DFT results

We ran r²SCAN on an O vacancy near the interface of monoclinic ZrO₂ with its (001) face on amorphous SiO₂ (in monoclinic ZrO₂, 1.8 Å from interface 2, at a 3-Zr coordinated site) (remark: one site in one model; shallow levels aren't counted) and found that its stable charge with the Fermi level at the VBM of monoclinic ZrO2 is 2 e and its stable charge with the Fermi level at the CBM of monoclinic ZrO2 is 0.00 e.